Crystal; Space group; Case; Functional; Work function [eV]
PtLa; Cmcm; (010) face, top layer Pt, then La; r²SCAN; 3.24